First-principles data

Task: estimate the r2SCAN+rVV10 result for Cl₄HTl₃ [Pmn2₁].
Answer: formation energy -1.03 eV/atom